DFT results

r²SCAN+rVV10 run on Ag1 La5 Te4 in Immm finished: magnetic moment = 0.00 μB/atom
PBEsol run on Co1 Sn6 Y2 in Cmmm, compare: mixture finished: volume in PBEsol = 23.32 Å³ per atom, formation energy in PBEsol = -0.496 eV per atom
r2SCAN run on Li8In3 in R-3m finished: shear modulus = 17 GPa, Young's modulus = 41 GPa
r²SCAN+rVV10 run on Ge3 Pb1 in P-4m2 (remark: with most of the surface rearranged) finished: elongation of the equilibrium shape = 1, flatness of the equilibrium shape = 1.06, share of the equilibrium shape on its main form of face = 52 %, mean surface energy of the equilibrium shape = 0.72 J/m², formation energy of a 5 nm particle = 0.340 eV per atom, sphericity of the equilibrium shape = 0.95
r²SCAN, for its lowest face run on TiAl3-type TaGa3 finished: surface energy = 1.24 J/m², work function = 4.41 eV
r2SCAN run on ferberite (FeWO4) in P2/c finished: density = 7.65 g/cm³, energy above competing phases = -8 meV/atom, cohesive energy = 6.05 eV/atom [experiment: density = 7.51 g/cm³ (ferberite)]
r²SCAN+rVV10 run on brownmillerite-type Sr2In2O5 finished: electrons' distance to the next band at their edge = 2.88 eV, holes' least distance to the next band, among the states near their edge = 0.72 eV, hole mass in the lightest direction = 0.41 mₑ, distance from the holes' edge to the other spin's = 0.00 eV, holes' distance to the next band at their edge = 0.79 eV
r²SCANh run on Al8 F1 H47 Li8 Rb16 in P1 finished: calculated band gap = 3.74 eV
r2SCAN run on Cu4 Si3 Y1(112) surface in P4/mmm finished: work function = 4.45 eV
r²SCAN+rVV10 run on ordered Hg0.25Cd0.75Te in I-42m, Ag_i finished: volume that one added Ag atom takes up = 18.8 Å³, change of the cell's net moment with one Ag atom added = 0.00 μB
r²SCAN+rVV10 run on CdSe2O5 in C2/c, (11-1) surface finished: surface energy = 0.33 J/m2
r²SCAN+rVV10 run on Cu2 Hg1 In2 S5(010) surface in Cm finished: semilocal electron affinity = 4.91 eV, semilocal ionisation energy = 4.98 eV
r²SCAN+rVV10 run on O6 Si2 Sn1 in C2/c finished: density = 4.17 g/cm³, energy above competing phases = 50 meV/atom, cohesive energy = 5.96 eV/atom
r2SCAN run on BaAu in Pnma, (102) surface finished: work function = 2.41 eV
r2SCAN run on Ga1 Rh1 Th1 in P-62m finished: bulk modulus = 127 GPa
r2SCAN run on Ge2 Mg5 Sr1(130) surface in Immm finished: surface energy = 0.76 J/m2